Computed values

ωB97M-V/SMD//B3LYP-D4 gives the aqueous cleavage of the Si-N bond of Si(NH2)2(OH)-NHSiH3 (a cluster model of silicon nitride) by acid hydrolysis with H3O⁺ (4 further explicit waters, etchant at 1 mol/L, associative path) (remark: this method missed its lab check) an electronic energy of the product complex relative to the isolated reactants of -185.7 kJ/mol.
ωB97M-V/SMD//B3LYP-D4 predicts that the aqueous cleavage of the Si-Ge bond of Si(GeH3)2(OH)-GeH3 (a cluster model of SiGe) by HF with H3O⁺ (3 further explicit waters, etchant at 1 mol/L, its parts already together, associative path) (remark: this method missed its lab check) has an electronic energy of the product complex relative to the isolated reactants of -138.2 kJ/mol.